DFT results

Ca2ZrTiSi2O10 (space group P-1, #2) was studied in r²SCAN, where its rms displacement at 298 K (Ti, a) equals 0.067 Å, its rms displacement at 298 K (Ti, b) equals 0.065 Å, its rms displacement at 298 K (Ti, c) equals 0.063 Å, its rms displacement at 298 K (Si, a) equals 0.061 Å, its rms displacement at 298 K (Si, b) equals 0.057 Å and its rms displacement at 298 K (Si, c) equals 0.072 Å. Within r²SCAN, AgMnCrS4 (space group Imma, #74) is found to have a rms displacement at 298 K (Ag, a) of 0.104 Å, a rms displacement at 298 K (Ag, b) of 0.114 Å, a rms displacement at 298 K (Ag, c) of 0.110 Å, a rms displacement at 298 K (Mn, a) of 0.083 Å, a rms displacement at 298 K (Mn, b) of 0.086 Å and a rms displacement at 298 K (Mn, c) of 0.084 Å. Within r2SCAN+U, Co7O2(AsO6)(AsO4) (space group Imma, #74) is found to have a rms displacement at 298 K (O, a) of 0.078 Å, a rms displacement at 298 K (O, b) of 0.074 Å and a rms displacement at 298 K (O, c) of 0.078 Å. Within r²SCAN, BeIn2S4 (space group I-42m, #121) is found to have a rms displacement at 298 K (Be, c) of 0.103 Å, a rms displacement at 298 K (Be, perpendicular to c) of 0.113 Å, a rms displacement at 298 K (In, c) of 0.112 Å, a rms displacement at 298 K (In, perpendicular to c) of 0.098 Å, a rms displacement at 298 K (S, c) of 0.104 Å and a rms displacement at 298 K (S, perpendicular to c) of 0.105 Å. Zn2PtO4 (space group P4322, #95) was studied in r²SCAN, where its rms displacement at 298 K (Zn, c) equals 0.077 Å, its rms displacement at 298 K (Zn, perpendicular to c) equals 0.076 Å, its rms displacement at 298 K (Pt, c) equals 0.053 Å, its rms displacement at 298 K (Pt, perpendicular to c) equals 0.053 Å, its rms displacement at 298 K (O, c) equals 0.073 Å and its rms displacement at 298 K (O, perpendicular to c) equals 0.073 Å. Within r²SCAN, BaSrSi (space group Pnma) is found to have a rms displacement at 298 K (Si, a) of 0.143 Å, a rms displacement at 298 K (Si, b) of 0.133 Å and a rms displacement at 298 K (Si, c) of 0.126 Å. BaCaMgBi2 (space group Cmc21, #36) was studied in r2SCAN+rVV10, where its rms displacement at 298 K (Ba, a) equals 0.113 Å, its rms displacement at 298 K (Ba, b) equals 0.106 Å, its rms displacement at 298 K (Ba, c) equals 0.138 Å, its rms displacement at 298 K (Ca, a) equals 0.111 Å, its rms displacement at 298 K (Ca, b) equals 0.127 Å and its rms displacement at 298 K (Ca, c) equals 0.104 Å. Within r²SCAN, Pb2(C2O4)Cl2 (space group C2/m, #12) is found to have a rms displacement at 298 K (O, a) of 0.138 Å, a rms displacement at 298 K (O, b) of 0.112 Å, a rms displacement at 298 K (O, c) of 0.112 Å, a rms displacement at 298 K (Cl, a) of 0.139 Å, a rms displacement at 298 K (Cl, b) of 0.141 Å and a rms displacement at 298 K (Cl, c) of 0.124 Å. Ba2CaCu2ZnO6 (space group P4/mmm, #123) was studied in r²SCAN, where its rms displacement at 298 K (Ba, c) equals 0.082 Å, its rms displacement at 298 K (Ba, perpendicular to c) equals 0.083 Å, its rms displacement at 298 K (Ca, c) equals 0.081 Å, its rms displacement at 298 K (Ca, perpendicular to c) equals 0.077 Å, its rms displacement at 298 K (Cu, c) equals 0.088 Å and its rms displacement at 298 K (Cu, perpendicular to c) equals 0.061 Å. AgInSiSe4 (space group I-4, #82) was studied in r2SCAN+rVV10, where its rms displacement at 298 K (Ag, c) equals 0.162 Å, its rms displacement at 298 K (Ag, perpendicular to c) equals 0.175 Å, its rms displacement at 298 K (In, c) equals 0.129 Å, its rms displacement at 298 K (In, perpendicular to c) equals 0.121 Å, its rms displacement at 298 K (Si, c) equals 0.109 Å and its rms displacement at 298 K (Si, perpendicular to c) equals 0.117 Å. Zn2FeRh3O8 (space group R-3m) was studied in r2SCAN+U, where its rms displacement at 298 K (Zn, c) equals 0.075 Å, its rms displacement at 298 K (Zn, perpendicular to c) equals 0.075 Å, its rms displacement at 298 K (Fe, c) equals 0.070 Å, its rms displacement at 298 K (Fe, perpendicular to c) equals 0.074 Å, its rms displacement at 298 K (Rh, c) equals 0.056 Å and its rms displacement at 298 K (Rh, perpendicular to c) equals 0.054 Å. BiAlTeO6 (space group P312) was studied in r²SCAN, where its rms displacement at 298 K (O, c) equals 0.084 Å and its rms displacement at 298 K (O, perpendicular to c) equals 0.076 Å. Within r²SCAN, RuSn2 (space group I4/mcm, #140) is found to have a rms displacement at 298 K (Ru, c) of 0.071 Å, a rms displacement at 298 K (Ru, perpendicular to c) of 0.092 Å, a rms displacement at 298 K (Sn, c) of 0.088 Å and a rms displacement at 298 K (Sn, perpendicular to c) of 0.075 Å. YVF7 (space group P21/c, #14) was studied in r2SCAN+U, where its rms displacement at 298 K (Y, a) equals 0.074 Å, its rms displacement at 298 K (Y, b) equals 0.072 Å, its rms displacement at 298 K (Y, c) equals 0.075 Å, its rms displacement at 298 K (V, a) equals 0.076 Å, its rms displacement at 298 K (V, b) equals 0.073 Å and its rms displacement at 298 K (V, c) equals 0.071 Å. Hg3ZrSe2Cl6 (space group P21/c, #14) was studied in r2SCAN+rVV10, where its rms displacement at 298 K (Se, a) equals 0.150 Å, its rms displacement at 298 K (Se, b) equals 0.144 Å, its rms displacement at 298 K (Se, c) equals 0.145 Å, its rms displacement at 298 K (Cl, a) equals 0.166 Å, its rms displacement at 298 K (Cl, b) equals 0.177 Å and its rms displacement at 298 K (Cl, c) equals 0.166 Å. Within r²SCAN, Ba2CuO2F (space group R-3m, #166) is found to have a rms displacement at 298 K (Ba, c) of 0.151 Å, a rms displacement at 298 K (Ba, perpendicular to c) of 0.111 Å, a rms displacement at 298 K (Cu, c) of 0.152 Å, a rms displacement at 298 K (Cu, perpendicular to c) of 0.130 Å, a rms displacement at 298 K (O, c) of 0.160 Å and a rms displacement at 298 K (O, perpendicular to c) of 0.126 Å. LaInS3 (space group Pnma) was studied in r²SCAN, where its rms displacement at 298 K (La, a) equals 0.098 Å, its rms displacement at 298 K (La, b) equals 0.078 Å, its rms displacement at 298 K (La, c) equals 0.093 Å, its rms displacement at 298 K (In, a) equals 0.098 Å, its rms displacement at 298 K (In, b) equals 0.092 Å and its rms displacement at 298 K (In, c) equals 0.085 Å. Pr3Si2O8Cl (space group C2/c, #15) was studied in r²SCAN, where its rms displacement at 298 K (O, a) equals 0.092 Å, its rms displacement at 298 K (O, b) equals 0.084 Å, its rms displacement at 298 K (O, c) equals 0.082 Å, its rms displacement at 298 K (Cl, a) equals 0.099 Å, its rms displacement at 298 K (Cl, b) equals 0.102 Å and its rms displacement at 298 K (Cl, c) equals 0.241 Å. Within r2SCAN+U, SrTi4O8 (space group P-1, #2) is found to have a rms displacement at 298 K (Sr, a) of 0.115 Å, a rms displacement at 298 K (Sr, b) of 0.109 Å, a rms displacement at 298 K (Sr, c) of 0.088 Å, a rms displacement at 298 K (Ti, a) of 0.062 Å, a rms displacement at 298 K (Ti, b) of 0.064 Å and a rms displacement at 298 K (Ti, c) of 0.091 Å. Mg4ZnO5 (space group C2/m, #12) was studied in r²SCAN, where its rms displacement at 298 K (O, a) equals 0.065 Å, its rms displacement at 298 K (O, b) equals 0.065 Å and its rms displacement at 298 K (O, c) equals 0.065 Å. CrSiAsO (space group Pmc21, #26) was studied in r²SCAN, where its rms displacement at 298 K (As, a) equals 0.083 Å, its rms displacement at 298 K (As, b) equals 0.081 Å, its rms displacement at 298 K (As, c) equals 0.081 Å, its rms displacement at 298 K (O, a) equals 0.088 Å, its rms displacement at 298 K (O, b) equals 0.090 Å and its rms displacement at 298 K (O, c) equals 0.084 Å. Within r2SCAN+U, MnTiGeO6 (space group P42nm, #102) is found to have a rms displacement at 298 K (O, c) of 0.059 Å and a rms displacement at 298 K (O, perpendicular to c) of 0.069 Å. CaFe3O5 (space group Cmcm) was studied in r2SCAN+U, where its rms displacement at 298 K (Ca, a) equals 0.063 Å, its rms displacement at 298 K (Ca, b) equals 0.079 Å, its rms displacement at 298 K (Ca, c) equals 0.091 Å, its rms displacement at 298 K (Fe, a) equals 0.070 Å, its rms displacement at 298 K (Fe, b) equals 0.071 Å and its rms displacement at 298 K (Fe, c) equals 0.068 Å. Within r²SCAN, yttrium borate (space group R-3c, #167) is found to have a rms displacement at 298 K (Y, c) of 0.072 Å, a rms displacement at 298 K (Y, perpendicular to c) of 0.078 Å, a rms displacement at 298 K (B, c) of 0.085 Å, a rms displacement at 298 K (B, perpendicular to c) of 0.073 Å, a rms displacement at 298 K (O, c) of 0.106 Å and a rms displacement at 298 K (O, perpendicular to c) of 0.088 Å.